Crystal, System, Method, Remark, Result
"m-HfO2 (-111) slab in vacuum (P21/c, 6 cation layers)", "bare, doped with 2 Al for Hf and 1 O vacancy per 44 Å² cell, dopants in the outermost cation layer", r²SCAN+rVV10, not checked against measurements, "ΔE_sol vs. corundum and monoclinic HfO2 0.862 eV per Al; Δ(E_vac,near − E_vac,far) on doping (faces near to and far from the dopants) 0.17 eV"
unsupported 6-cation-layer (100) slab cleaved from ferroelectric o-ZrO2 (Pca21), "polar axis c, 1×2 cell, bare, doped with 1 Al for Zr and 1 interstitial H per 51 Å² cell, dopants in the middle layers", one-shot HSE06 on r²SCAN+rVV10 orbitals and geometries, not checked against measurements; the doped film is only metastable, "ΔE_sol(Al) (corundum + H2O in, monoclinic ZrO2 out) 0.655 eV per Al"